Calculated properties

amorphous InGaZnO4 cooled from the melt at 270 K/ps, O atom (bonded to 1 In, 1 Ga and 2 Zn; 2.31 Å from the defect) at an O vacancy (charge 0; the missing O was bonded to 1 In and 2 Ga; nearest metals Ga at 1.4 Å, Ga at 1.5 Å, In at 2.3 Å, In at 3.3 Å and In at 3.7 Å) by DFT (r2SCAN) (remark: such values missed their lab check; a learned potential made the glass; includes a lasting rearrangement of the glass) -> C_Q(¹⁷O) -0.95 MHz, quadrupolar asymmetry parameter ηQ 0.44